First-principles data

ordered Ta0.6Nb0.4 in I4/mmm by optB86b-vdW -> formation energy 0.0 eV/atom